Simulation summary

formula, system, functional, remark, result
amorphous Ga-Zn oxide (Ga:Zn = 2:1), "Ga atom (bonded to 4 O; 3.65 Å from the defect) at interstitial H (charge -1; as H on metal; nearest metals Ga at 1.6 Å, Zn at 1.8 Å, Ga at 2.9 Å, Ga at 3.2 Å and Zn at 3.2 Å)", LAK on r2SCAN geometries, "such values missed their lab check; a learned potential made the glass; usually not the lowest form at this charge; includes a lasting rearrangement of the glass; the sign means little, as η is near 1", quadrupole coupling C_Q of ⁷¹Ga -15.2 MHz
amorphous form of InGaZnO₄, "Ga atom (bonded to 4 O; 2.23 Å from the defect) at an O vacancy (charge +2; the missing O was bonded to 1 In, 2 Ga and 1 Zn; nearest metals Ga at 2.2 Å, Ga at 2.2 Å, In at 2.3 Å, Zn at 2.7 Å and In at 3.3 Å)", HSE06 on r2SCAN geometries, such values missed their lab check; a learned potential made the glass, quadrupole coupling C_Q of ⁷¹Ga -7.0 MHz
amorphous form of Ga₂O₃, "Ga atom (bonded to 4 O; 3.54 Å from the defect) at interstitial H (charge +1; as a hydroxyl; nearest metals Ga at 2.4 Å, Ga at 2.5 Å, Ga at 3.0 Å, Ga at 3.3 Å and Ga at 3.4 Å)", HSE06 on r2SCAN geometries, such values missed their lab check; a learned potential made the glass, quadrupole coupling C_Q of ⁷¹Ga -19.2 MHz
a-In-Ga-O (cation ratio In:Ga = 1:1), "Ga atom (bonded to 5 O; 3.45 Å from the defect) at interstitial H (charge -1; as H on metal; nearest metals Ga at 1.7 Å, In at 2.0 Å, Ga at 2.7 Å, In at 3.3 Å and In at 3.3 Å)", r2SCAN, such values missed their lab check; a learned potential made the glass; usually not the lowest form at this charge, quadrupole coupling C_Q of ⁷¹Ga -18.2 MHz; field-gradient asymmetry η 0.58
a-In-Ga-O (cation ratio In:Ga = 3:1), "Ga atom (bonded to 4 O; 3.44 Å from the defect) at interstitial H (charge +1; as a hydroxyl; nearest metals In at 2.4 Å, Ga at 2.6 Å, In at 2.7 Å, In at 2.9 Å and Ga at 3.2 Å)", HSE06 on r2SCAN geometries, such values missed their lab check; a learned potential made the glass, quadrupole coupling C_Q of ⁷¹Ga 18.4 MHz
non-crystalline In–Ga–Zn oxide with [In]:[Ga]:[Zn] = 1:3:2, "Ga atom (bonded to 4 O; 3.60 Å from the defect) at interstitial H (charge -1; as H on metal; nearest metals Zn at 1.7 Å, Zn at 2.1 Å, Ga at 2.5 Å, In at 3.2 Å and Zn at 3.4 Å)", LAK on r2SCAN geometries, such values missed their lab check; a learned potential made the glass; usually not the lowest form at this charge, quadrupole coupling C_Q of ⁷¹Ga -22.8 MHz
amorphous In-Ga-Zn oxide (In:Ga:Zn = 1:4:1), "Ga atom (bonded to 5 O; 2.84 Å from the defect) at an O vacancy (charge 0; the missing O was bonded to 3 Ga; nearest metals Ga at 1.6 Å, Ga at 1.7 Å, Ga at 2.4 Å, Ga at 2.8 Å and Ga at 3.2 Å)", HSE06 on r2SCAN geometries, such values missed their lab check; a learned potential made the glass, quadrupole coupling C_Q of ⁷¹Ga -16.6 MHz
amorphous In-Ga-Zn oxide (In:Ga:Zn = 1:1:2), "Ga atom (bonded to 4 O; 2.87 Å from the defect) at an O vacancy holding one H (charge -1; as H on metal; the missing O was bonded to 1 In, 1 Ga and 2 Zn; nearest metals Zn at 1.9 Å, Zn at 1.9 Å, In at 2.5 Å, Ga at 2.9 Å and In at 3.4 Å)", LAK on r2SCAN geometries, "such values missed their lab check; a learned potential made the glass; it may ionize in a larger cell; metals trap two of the electrons, and in HSE06 such forms are almost never as stable as charge +1; includes a lasting rearrangement of the glass", quadrupole coupling C_Q of ⁷¹Ga 32.6 MHz